Simulation summary

| Compound | Symmetry | System | Theory | Result |
|---|---|---|---|---|
| HfZnPd6 | P4/mmm | - | PET-OMat-S (machine-learned potential) | bulk modulus 156 GPa |
| Ag₃PSe₄ | Pmn2₁, No. 31 | - | r²SCAN | volume 24.3 Å³/atom |
| SnC | P-4m2, No. 115 | - | MS-B86bl | density of states within about 0.2 eV of the Fermi level 0.317 states/eV per atom |
| Ba₃SrNb₂O₉ | P-3m1, No. 164 | strained +2.25% in shear between [0001] and [11-20] | HSE06 | calculated band gap 4.44 eV |